First-principles data

Crystal; Functional; Remark; Grain boundary energy per unit area [J/m2]
Σ65 (810)[001] symmetric tilt grain boundary in diamond-cubic Si; DFT-PBEsol; not checked against measurements; 0.613